| Formula | Space group | System | Functional | Remark | Result |
|---|---|---|---|---|---|
| α-alumina | R-3c, #167 | Ga-for-Al substitution, net spin 1 μB at charge +1 and 0 μB at charge 0 | HISS | from an extrapolated curve; such values missed their lab check | relaxation energy in charge state +1, from the equilibrium geometry of charge state 0 1.48 eV; Huang–Rhys factor on the q = +1 potential energy surface, starting from the q = 0 structure 26 |
| CH2CHCHC* -> CHCHCHC* + H* on γ-TiAl(110) with Al termination | - | - | RPBE//rev-vdW-DF2 | not checked against measurements | reaction energy for separately adsorbed reactants and products -0.33 eV |
| clean (0001) facet of Ru | - | reaction [C2H5O]* + HfCl4 → Cl* + [C2H5O]HfCl3 at a full inhibitor layer of ethanol (bound by EtOH → C2H5O* + ½ H2; 5.7 per nm²), 1.57 nm² cell, gas at 10 Pa | transition-state theory on optB88-vdW//r²SCAN+rVV10 | not checked against measurements; a lower path may exist; from a constrained structure, not a true saddle; the separated products may be too high; the top may be a constrained point on the way into the layer; with estimated vibrations | log10 of the net rate per site in s⁻¹ at 150 °C, for this reaction in the absence of competing ones 0.2; log10 of the net rate per site in s⁻¹ at 250 °C, for this reaction in the absence of competing ones 0.3; log10 of the net rate per site in s⁻¹ at 350 °C, for this reaction in the absence of competing ones 0.2 |
| a-SiO2 with 4.1 F atoms/nm² | - | etch step (*O)2SiF2 + HF(g) + HF(g) → (*O)SiF3 + *OH + HF(g) (HF breaking the Si-O back bond, with a second HF as the proton's relay), at the Si that starts bonded to F at 1.56, F at 1.58, O at 1.60 and O at 1.61 Å, whose 1.61 Å bond breaks, 1.45 nm² cell | transition-state theory on HSE06-D3(BJ)//r²SCAN+rVV10 with a CCSD(T) cluster correction | r2SCAN+rVV10 missed its lab check on barriers; a lower adsorbed state, with the proton already passed, may exist; one patch of a glass that a learned potential made; one site of one small amorphous model; the surface is metastable, as it has a lower form | log10 of the rate constant in s⁻¹ for reaction from the adsorbed state at 25 °C -2.4; log10 of the rate constant in s⁻¹ for reaction from the adsorbed state at 250 °C 3.6; log10 of the rate constant in s⁻¹ for reaction from the adsorbed state at 600 °C 6.7 |